| Crystal | Space group | Method | Computed electronic band gap [eV] |
|---|---|---|---|
| Cd4SSeTe2 | Pmm2, No. 25 | DFT (PBE) | 0.0 |